DFT results

| formula | symmetry | case | method | theoretical E_gap [eV] |
|---|---|---|---|---|
| C2H8CoN2O4Te2 | P21/c | at 8 GPa | HSE | 1.9 |
| C14H10N4S4 | C2/m | uniaxially strained by -2.4% along [001] | HISS | 0.0 |